r²SCAN, for its lowest face gives tetragonal Li2Ru2Ge2B (I4/mmm) a surface energy of 0.32 J/m² and a work function of 3.10 eV.